Calculated properties

- Cu2HgGeTe3S [Cm]: r2SCAN+SOC (remark: The undoped crystal's own electrons and holes change the coefficient by 10 μV/K or more up to 10²⁰ per cm³ at 300 K, up to 10²⁰ at 600 K and up to 10²⁰ at 900 K, and the second set's often at heavier doping and lower temperature too. Those values, of which some even have their sign reversed, hang on the overlap, and on giving electrons and holes the same relaxation time. r2SCAN can close a real gap. HSE06 gives these bands a gap of 0.27 eV) intrinsic S at room temperature along the principal axis with the smallest σ -19 μV K⁻¹, intrinsic S at T = 600 K along the principal axis with the smallest σ -33 μV K⁻¹, intrinsic S at T = 900 K along the principal axis with the smallest σ -41 μV K⁻¹
- orthorhombic Sn₃O₄ [Pbam, orthorhombic], T/K = 600: r²SCAN κph 3.0 W/mK, κL (isotopically pure) 3.0 W/mK, κph with boundary scattering for 100 nm grains 2.5 W/mK, thermal diffusivity of the lattice 1.3 mm²/s, heat capacity at constant volume (Cv) 2.38 MJ/(m³ K), heat-capacity-weighted anharmonic phonon linewidth as a percentage of frequency 5.2
- monoclinic Cu₂ZnSiSe₃S [Cm, monoclinic]: r²SCAN static dielectric constant ε0 10.3
- monoclinic SeS₂ [C2, monoclinic]: r2SCAN and r2SCAN+rVV10 static dielectric constant ε0 6.8